Calculated properties

| Crystal | Space group | Case | Theory | Electronic density of states near the Fermi level (within about 0.4 eV) [states/eV per atom] |
|---|---|---|---|---|
| Hf4CN3 | I4/mmm | neutral native carbon interstitial, supercell of 32 atoms | GGA-PBEsol | 0.223 |